Simulation summary

formula & symmetry & system & theory & remark & result \\
\hline
trigonal HfSnS4 & #164 & ε_[11-20] = +0.5%, uniaxial & HSE06@PBE & - & calculated bandgap 1.8 eV \\
orthorhombic TiTaSiGe & #47 & - & rev-vdW-DF2 & doubtful: it includes the strain energy of another functional's geometry & formation energy -0.3 eV atom⁻¹ \\